First-principles data

Calculations on a hydroxyl's H at interstitial H (charge -1; with two electrons trapped on metals) in amorphous In-Ga-Zn-O (In:Ga:Zn = 4:2:3) with r²SCAN (remark: such values missed their lab check, which had only other elements; a learned potential made the glass; most sites may ionize in a larger cell; some sites include a lasting rearrangement of the glass; most sites are probably less stable than at charge +1) yield a size of the quadrupole coupling C_Q of ²H (mean over 24 sites) of 0.231 MHz, a size of the quadrupole coupling C_Q of ²H (lowest of 24 sites) of 0.117 MHz, a size of the quadrupole coupling C_Q of ²H (highest of 24 sites) of 0.290 MHz and a scatter (1σ) of the size of the quadrupole coupling C_Q of ²H (over 24 sites) of 0.049 MHz.
With r2SCAN ΔSCF on HSE06 geometries, we obtain for an N atom (bonded to 2 Si at 1.62 to 1.65 Å with an angle of 132°; 3.8 Å from the defect's centre; 2.6 Å into the amorphous Si3N4 from the interface) at a Si dangling bond (backed by two N and one O) with As in place of the Si (charge -2; at the interface) in a stack of SiO2/Si3N4 interface (remark: atoms' shifts narrowly missed their lab check; one small model of the interface) a core-level N 1s binding-energy shift (relative to the same atom without the defect) of -2.99 eV.
Calculations on H_i in a-In-Al-Zn-O (In:Al:Zn = 3:1:2) (mean over 3 sites with 1 In + 1 Zn around the site) with HSE06 (remark: a learned potential made the glass; not checked against measurements; in r2SCAN it would probably ionise first at some sites; a larger cell would probably lower r2SCAN's barrier at most sites) yield a lowest single-hop barrier (charge -1, from H on metal to a hydroxyl) of 0.81 eV.
Calculations on an ordered monolayer of the alkyne C20H38 (R-C≡CH → RCC* + ½ H2, R = octadecyl) on pristine (110) facet of Ta (4.35 molecules per nm², 1 per cell) with optB88-vdW on rev-vdW-DF2 geometries (remark: this kind of calculation missed its lab check; such changes were mostly too negative; noisy by about 0.05 eV) yield a change in work function on coating of -0.95 eV.